Calculated properties

Crystal & Space group & Functional & Net spin moment (with spin-orbit coupling) [μB per formula unit] \\
\hline
Ba4 Sb1 Se2 & I4₁/amd & r2SCAN+rVV10 & 0.94 \\
Ba1 Pt1 Y1 & P4/nmm & r²SCAN & 0.25 \\
Au1 Ti1 Zn1 & P-62m & r²SCAN & 0.24 \\
Ir2 Sb2 Sr1 & P4/nmm & r²SCAN & 0.21 \\
Ag3SnCl8 & C222 & r2SCAN+rVV10 & 0.34 \\
Co3Sn2 & Pnma & r²SCAN & 4.26 \\
Al3 Ir1 Sc2 & P6₃/mmc & r²SCAN & 0.12 \\
Ag1 O12 Pu4 & P-1 & r2SCAN+U & 10.50 \\
Ba1 Ir1 Sr4 & C2/c & r²SCAN & 0.21 \\
K3CdPu2O9 & P-3m1 & r²SCAN & 0.90 \\
Ir1 Mn3 Ti4 & Pmmm & r²SCAN & 1.51 \\
Ru5 Ta4 Zr1 & P4/mmm & r²SCAN & 0.39 \\